DFT results

| formula | space group | case | functional | result |
|---|---|---|---|---|
| ScRhSi | Pnma | - | r2SCAN | rms displacement at 298 K (Sc, a) 0.075 Å; rms displacement at 298 K (Sc, b) 0.077 Å; rms displacement at 298 K (Sc, c) 0.074 Å; rms displacement at 298 K (Rh, a) 0.065 Å; rms displacement at 298 K (Rh, b) 0.062 Å; rms displacement at 298 K (Rh, c) 0.066 Å |
| gamma-Ge₃N₄ | Fd3̄m | at 300 K | r2SCAN | lattice thermal conductivity 52 W/(m K); isotopically pure lattice thermal conductivity 56 W/(m K); lattice thermal conductivity in 100 nm grains 17 W/(m K); lattice thermal diffusivity 19 mm²/s; isochoric heat capacity 2.79 MJ/(m³ K); heat capacity weighted anharmonic linewidth percent of frequency 0.74 |
| CuGaSeS | Cc | at 600 K | r2SCAN | frequency below which heat is carried in 100 nm grains (50%) 47 cm-1; frequency below which heat is carried in 100 nm grains (90%) 91 cm-1 |
| Ti₃W₂O₁₂ | Pbcn | - | r2SCAN | highest polar longitudinal frequency 1041 cm-1 |
| MnHf(SO₄)₃ | R3c | - | r2SCAN+U and HSE06 | highest polar longitudinal frequency 1316 cm-1 |
| BaLa2O4 | Fd-3m | holes | r2SCAN+SOC | Seebeck coefficient at 900 K (doping 1e+18 per cm³) 838 μV/K; Seebeck coefficient at 900 K (doping 1e+19 per cm³) 640 μV/K; Seebeck coefficient at 900 K (doping 1e+20 per cm³) 442 μV/K; Seebeck coefficient at 900 K (doping 1e+21 per cm³) 245 μV/K |
| TaMnIrAl | F4̄3m | - | HSE06 | electronic permittivity 17.9; refractive index 4.23; birefringence 0.000; reflectance below the gap 0.381; electronic polarisability 11.4 Å³ per formula unit |
| YAgMo2O8 | C2/m | holes | r2SCAN+SOC | Seebeck coefficient at 300 K (doping 1e+18 per cm³) 689 μV/K; Seebeck coefficient at 300 K (doping 1e+19 per cm³) 491 μV/K; Seebeck coefficient at 300 K (doping 1e+20 per cm³) 293 μV/K; Seebeck coefficient at 300 K (doping 1e+21 per cm³) 99 μV/K |